Computed values

compound; system; method; remark; net s spin on the atom (in its PAW sphere) [electrons]; net p spin on the atom (in its PAW sphere) [electrons]; net d spin on the atom (in its PAW sphere) [electrons]
a-InGaZnO4 (low density, 5.24 g/cc); "Ga atom (neighbours O at 1.87, 1.90, 1.92, 1.93 and 1.98 Å; nearest metal Ga at 2.70 Å; 4.94 Å from the defect) at an O vacancy (charge +1; the missing O was bonded to 1 In, 1 Ga and 1 Zn; nearest metals In at 2.3 Å, Zn at 2.6 Å, Zn at 2.8 Å, Ga at 2.9 Å and In at 3.1 Å)"; HSE06 on r2SCAN geometries; "a learned potential made the glass; it may ionize in a larger cell; this form is never the stable one in HSE06"; 0.005; 0.004; 0.001